DFT results

At the DFT-PBEsol level, CaPbTe₂ (P4/mmm) shows an isotropic shear modulus μ (Hill approximation) of 24.20 GPa, a Young's modulus (Voigt–Reuss–Hill average) of 61.17 GPa, an elastic constant C11 of 75.77 GPa, an elastic constant C12 of 43.24 GPa and an elastic constant C13 of 10.06 GPa.

According to DFT (r2SCAN), PdNi₃GeSi₃ (R3) (+2% uniaxial deformation along [112̄0], cell otherwise fixed) has a mean NN distance of 2.390 Å, a d_min(Pd–first shell) of 2.491 Å and a maximum first-shell Pd–neighbour separation r_max of 2.924 Å.